NbRh₃Al₂ (P4/mmm, No. 123) by r²SCAN -> Nb 4d electron count per atom (filled states) 4.1, occupied Nb 4d band center relative to the Fermi level -2.34 eV, Rh 4d electron count per atom (filled states) 8.4, occupied Rh 4d band center relative to the Fermi level -3.03 eV, Al 3p electron count per atom (filled states) 2.1, occupied Al 3p band center relative to the Fermi level -4.23 eV
Tl₄Pu₃TiS₈ (R3̄m, No. 166) by HSE06 -> theoretical band gap 1.8 eV
KCd2AtO6 (R3) by r²SCAN -> hole effective mass in the ab plane 19 m0, effective hole mass along the crystallographic c axis 10 m0
Mn₂Co₄AlGe (R3̄m, No. 166) by r²SCAN -> magnetization 1.16 T, spin polarization at the Fermi level 70 %
CsYCrCl₆ (C2, No. 5) by r2SCAN+U+rVV10 shifted to the HSE06 gap -> photon energy at which the direct absorption coefficient reaches 1 μm⁻¹ 3.47 eV, theoretical absorption onset relative to the band gap 0.06 eV, photon energy at which the direct absorption coefficient reaches 10 μm⁻¹ 6.21 eV, direct-transition absorption coefficient α(589 nm) 0.00 per μm, ideal PCE at 0.5 μm absorber thickness (direct transitions only) 0.3 %
Ba₇BiSb₂O₂ (I4/mmm, No. 139) by r2SCAN+rVV10 -> theoretical band gap 0.0 eV
PbAc₂S₄ (I4̄2d, No. 122) by r2SCAN+rVV10 -> lead electric field gradient (Vzz) 12.3 ×10²¹ V/m², Pb quadrupolar asymmetry parameter ηQ 0.00, actinium electric field gradient (Vzz) 13.3 ×10²¹ V/m², Ac quadrupolar asymmetry parameter ηQ 0.35, sulfur electric field gradient (Vzz) 3.29 ×10²¹ V/m², S quadrupolar asymmetry parameter ηQ 0.76
C₉H₆FeO₈ (P1̄, No. 2) by r2SCAN+rVV10 -> C45 1.7 GPa, C46 2.3 GPa, C56 -1.0 GPa